Calculated properties

* Ge(111) surface with each topmost Ge atom bonded to one H atom, etch step (*Ge)3GeH + HBr(g) → (*Ge)3GeBr + H2(g) (HBr replacing H), 1.25 nm² cell: transition-state theory on RPBE//r²SCAN+rVV10 (remark: r2SCAN+rVV10 missed its lab check on barriers) base-10 logarithm of the reaction rate in s⁻¹ per unoccupied site, starting from the gaseous reactant at 1 Torr and 25 °C -17.4, base-10 logarithm of the reaction rate in s⁻¹ per unoccupied site, starting from the gaseous reactant at 1 Torr and 250 °C -8.3, base-10 logarithm of the reaction rate in s⁻¹ per unoccupied site, starting from the gaseous reactant at 1 Torr and 600 °C -3.4
* a-SiO2 with 4.1 F atoms/nm², etch step (*O)2SiF2 + COF2(g) → (*O)SiF3 + *OCOF (COF2 breaking the Si-O back bond), at the Si that starts bonded to F at 1.56, F at 1.58, O at 1.60 and O at 1.61 Å, whose 1.61 Å bond breaks, 1.45 nm² cell: transition-state theory on RPBE//r²SCAN+rVV10 (remark: r2SCAN+rVV10 missed its lab check on barriers; one patch of a glass that a learned potential made; one site of one small amorphous model; the surface is metastable, as it has a lower form) base-10 logarithm of the reaction rate in s⁻¹ per unoccupied site, starting from the gaseous reactant at 1 Torr and 25 °C -39.2, base-10 logarithm of the reaction rate in s⁻¹ per unoccupied site, starting from the gaseous reactant at 1 Torr and 250 °C -22.1, base-10 logarithm of the reaction rate in s⁻¹ per unoccupied site, starting from the gaseous reactant at 1 Torr and 600 °C -12.8
* clean Si(001) 2×1, reaction C2H4(g) → C2H4* (addition to dangling bonds; one C atom bonds to each site) at the two atoms of one dimer (bare Ge and bare Ge), 2.36 nm² cell: transition-state theory on r²SCAN+rVV10 (remark: this method missed its lab check on barriers) log₁₀ of the rate of crossing the barrier from the gas, per free site, in s⁻¹, at p = 1 Torr and T = 600 °C 4.3, log₁₀ of the rate of crossing the barrier from the gas, per free site, in s⁻¹, at p = 1 Torr and T = 800 °C 3.9, log₁₀ of the rate of crossing the barrier from the gas, per free site, in s⁻¹, at p = 1 Torr and T = 1000 °C 3.6, log10 k_ads→TS (k in s⁻¹) at 400 °C 10.1, log10 k_ads→TS (k in s⁻¹) at 600 °C 10.6, log10 k_ads→TS (k in s⁻¹) at 800 °C 10.9
* otherwise hydrogen-covered silicon (110) surface, reaction BCl3(g) → BCl2* + Cl* (dissociative adsorption) at two bonded surface atoms (bare Si and bare Si), 1.25 nm² cell: transition-state theory on r²SCAN+rVV10 (remark: this method missed its lab check on barriers; a barrierless path may exist) log₁₀ of the rate of crossing the barrier from the gas, per free site, in s⁻¹, at p = 1 Torr and T = 400 °C 3.7, log₁₀ of the rate of crossing the barrier from the gas, per free site, in s⁻¹, at p = 1 Torr and T = 600 °C 3.4, log₁₀ of the rate of crossing the barrier from the gas, per free site, in s⁻¹, at p = 1 Torr and T = 800 °C 3.2, log₁₀ of the rate of crossing the barrier from the gas, per free site, in s⁻¹, at p = 1 Torr and T = 1000 °C 3.1, log10 k_ads→TS (k in s⁻¹) at 400 °C 11.8, log10 k_ads→TS (k in s⁻¹) at 600 °C 11.9
* β-Si3N4(0001), surface coverage 6.0 NH2 nm⁻² and 6.0 NH nm⁻², reaction N-H* + Si(nPr)Cl3 → N-Si(nPr)Cl2* + HCl (first ligand exchange), 1.50 nm² cell: transition-state theory on RPBE//r²SCAN+rVV10 (remark: r2SCAN+rVV10 missed its lab check on barriers) log₁₀ of the rate of crossing the barrier from the gas, per free site, in s⁻¹, at p = 1 Torr and T = 100 °C -15.1, log₁₀ of the rate of crossing the barrier from the gas, per free site, in s⁻¹, at p = 1 Torr and T = 200 °C -12.1, log₁₀ of the rate of crossing the barrier from the gas, per free site, in s⁻¹, at p = 1 Torr and T = 300 °C -10.1, log₁₀ of the rate of crossing the barrier from the gas, per free site, in s⁻¹, at p = 1 Torr and T = 400 °C -8.7